First-principles data

With r²SCAN, we obtain for PdSe in P42/mbc a density ρ of 7.66 g/cm^3, an energy above the convex hull of competing phases of -22 meV/atom and a cohesive energy per atom of 3.70 eV/atom. When PdSe (P42/m) is measured, the density is 7.8 g/cm³. With r²SCAN, we obtain for B2 CaHg a density ρ of 7.57 g/cm^3, an energy above the convex hull of competing phases of -74 meV/atom, a cohesive energy per atom of 1.88 eV/atom and a DOS at the Fermi level of 0.54 per eV per atom. Calculations on rucklidgeite (PbBi₂Te₄) with r2SCAN+rVV10 yield a density ρ of 7.75 g/cm^3, an energy above the convex hull of competing phases of -2 meV/atom and a cohesive energy per atom of 2.91 eV/atom. As measured, PbBi2Te4 (R-3m) has a density of 7.92 g/cm³ (trigonal). Calculations on ilmenite NaSbO₃ with r²SCAN yield a density ρ of 4.94 g/cm^3, an energy above the convex hull of competing phases of -86 meV/atom and a cohesive energy per atom of 4.22 eV/atom. In experiments on it, the density is 4.8 g/cm³ (powder, commercial grade, about 95% pure). Calculations on Cs₂Sr₃Br₈ in C2/m, no. 12 with r2SCAN+rVV10 yield a density ρ of 3.36 g/cm^3, an energy above the convex hull of competing phases of 68 meV/atom and a cohesive energy per atom of 3.74 eV/atom. With r2SCAN+rVV10, we obtain for OsBr₂F₂ in Cmmm, no. 65 a density ρ of 6.57 g/cm^3, an energy above the convex hull of competing phases of -46 meV/atom and a cohesive energy per atom of 3.76 eV/atom. Calculations on MgTi4N5 in Immm with r²SCAN yield a density ρ of 4.99 g/cm^3, an energy above the convex hull of competing phases of 7 meV/atom, a cohesive energy per atom of 6.24 eV/atom and a DOS at the Fermi level of 0.30 per eV per atom. Calculations on Li₂FeTi₃O₈ in R3m, no. 160 with r²SCAN yield a density ρ of 3.89 g/cm^3, an energy above the convex hull of competing phases of 42 meV/atom, a cohesive energy per atom of 6.00 eV/atom and a DOS at the Fermi level of 0.09 per eV per atom. Calculations on triclinic CuV₂O₆ with r2SCAN+U+rVV10 yield a density ρ of 4.51 g/cm^3 and an energy above the convex hull of competing phases of -18 meV/atom. With r2SCAN+rVV10, we obtain for KNbS₂ in P6₃/mmc, no. 194 a density ρ of 4.09 g/cm^3, an energy above the convex hull of competing phases of 5 meV/atom and a cohesive energy per atom of 4.88 eV/atom. Calculations on SrNi₂Ge in P6₃/mmc, no. 194 with r²SCAN yield a density ρ of 6.06 g/cm^3, an energy above the convex hull of competing phases of 1 meV/atom, a cohesive energy per atom of 4.16 eV/atom and a DOS at the Fermi level of 0.55 per eV per atom. Calculations on SbSe2 in C2/m with r²SCAN yield a density ρ of 5.35 g/cm^3, an energy above the convex hull of competing phases of 0 meV/atom and a cohesive energy per atom of 2.77 eV/atom. With r²SCAN, we obtain for Ba₄OF₆ in P4̄2m, no. 111 a density ρ of 4.79 g/cm^3, an energy above the convex hull of competing phases of 82 meV/atom and a cohesive energy per atom of 5.32 eV/atom. With r2SCAN+rVV10, we obtain for Cu₂TiTe₃ in C2/m, no. 12 a density ρ of 6.67 g/cm^3, an energy above the convex hull of competing phases of -30 meV/atom, a cohesive energy per atom of 3.93 eV/atom and a DOS at the Fermi level of 0.05 per eV per atom. Calculations on LuFe₆Sn₆ in P6/mmm, no. 191 with r²SCAN yield a density ρ of 9.01 g/cm^3, an energy above the convex hull of competing phases of 59 meV/atom, a cohesive energy per atom of 4.05 eV/atom and a DOS at the Fermi level of 0.42 per eV per atom. With r²SCAN, we obtain for diopside (CaMgSi2O6) in C2/c a density ρ of 3.28 g/cm^3, an energy above the convex hull of competing phases of -16 meV/atom and a cohesive energy per atom of 6.20 eV/atom. Experimentally, it has a density of 3.31 g/cm³ (diopside).